DFT results

Within HSE06-D3//r2SCAN+rVV10, 3-hexyne adsorbed on amorphous Si3N4 with 4.3 NH2 and 4.3 NH per nm² (coverage 0.86 per nm², reacted: 1 of its C on 1 N, 1 of its C on 1 Si, inserted into a surface bond, and in the surface 1 Si-N bond opened) (remark: not checked against measurements; one small patch, and a learned potential made the glass; the surface is metastable, as it has a lower form; other products may be lower) is found to have a reactive adsorption energy from the gas (negative if exothermic) of -1.75 eV.
Si(nPr)Cl3 adsorbed on hydroxylated monoclinic HfO2(-111), with 2.3 terminal OH and 2.3 bridging OH per nm² (coverage 0.76 per nm², reacted: split into SiC3H7Cl2 (on Hf and O) and Cl (on Hf), 1 Si-Cl bond opened) was studied in r2SCAN+rVV10 (remark: not checked against measurements; other products may be lower), where its reactive adsorption energy from the gas (negative if exothermic) equals -2.57 eV.